First-principles data

zinc uranium oxide ZnUO4 (space group Pbcn)
functional: DFT-r2SCAN
theoretical band gap: 1.78 eV

ramsdellite TiO2 (space group Pnma)
functional: DFT-r2SCAN
Wulff-averaged surface energy: 0.74 J/m²
fraction of the Wulff shape covered by the predominant {hkl} family: 29 %
flatness of the crystal's equilibrium form: 1.14
elongation ratio of the Wulff shape: 1.46
sphericity of the Wulff shape: 0.89
formation energy of a 5 nm nanoparticle: -3.198 eV atom⁻¹
experiment: TiO2 (rutile, P42/mnm): mean surface energy 2.2 J/m² (surface enthalpy)